First-principles data

compound, symmetry, system, method, result
2H-NbS2, P63/mmc, "Mg substituting for Nb, 1 in 8", TASK, density of states N(E) averaged over approximately E_F ± 0.4 eV 0.511 states/eV per atom
Pd5AuCu2, I4/mmm, "neutral C interstitial, 32-atom cell, from the pure elements", PET-OMat-S (machine-learned potential), formation energy 1.04 eV
Bi2Sb2Te3, R-3m, "(11-20) surface, 6.6 Å film", rSCAN, workfunction 4.61 eV
(010)-oriented Sc7Ge2Te2 surface, #44, 20.6 Å thick, optB88-vdW, workfunction 3.84 eV